{"compound": "Hf5In", "space_group": "P-62m", "method": "r²SCAN", "formation energy [eV atom⁻¹]": -0.09}
{"compound": "SrCo2AsP", "space_group": "I4mm", "method": "r²SCAN", "formation energy [eV atom⁻¹]": -0.73}
{"compound": "K2Th2PuTe6", "space_group": "C2/m", "method": "r2SCAN+rVV10", "formation energy [eV atom⁻¹]": -1.43}
{"compound": "Ti3NbAl3", "space_group": "P6_3/m", "method": "r²SCAN", "formation energy [eV atom⁻¹]": -0.34}